Compound  Symmetry  Theory  Remark  Result
Sc3GaC (scandium gallium carbide)  Pm-3m  HSE06 with spin–orbit coupling  -  undoped Seebeck coefficient (300 K) -32 μV/K; undoped Seebeck coefficient (600 K) -26 μV/K; undoped Seebeck coefficient (900 K) -11 μV/K
Bi2ZnTiO6 (bismuth zinc titanium oxide)  Cm  r2SCAN with spin–orbit coupling  -  undoped Seebeck coefficient (best conducting, 900 K) -143 μV/K; undoped Seebeck coefficient (second, 900 K) -53 μV/K; undoped Seebeck coefficient (third, 900 K) -892 μV/K
AgCuGeSe3  Cc  r2SCAN with spin–orbit coupling  The undoped crystal's own electrons and holes change the coefficient by 10 μV/K or more up to 10¹⁹ per cm³ at 300 K, up to 10²⁰ at 600 K and up to 10²⁰ at 900 K, and the second set's often at heavier doping and lower temperature too. Those values, of which some even have their sign reversed, hang on the gap, and on giving electrons and holes the same relaxation time. r2SCAN usually makes a gap too narrow. HSE06 gives these bands a gap of 0.41 eV  undoped Seebeck coefficient (300 K) -62 μV/K; undoped Seebeck coefficient (600 K) -48 μV/K; undoped Seebeck coefficient (900 K) -55 μV/K
K-Cd-Pb compound K2CdPb  Cmcm  HSE06 with spin–orbit coupling  -  undoped Seebeck coefficient (a, 300 K) 24 μV/K; undoped Seebeck coefficient (a, 600 K) 46 μV/K; undoped Seebeck coefficient (a, 900 K) 62 μV/K; undoped Seebeck coefficient (b, 300 K) 415 μV/K; undoped Seebeck coefficient (b, 600 K) 221 μV/K; undoped Seebeck coefficient (b, 900 K) 176 μV/K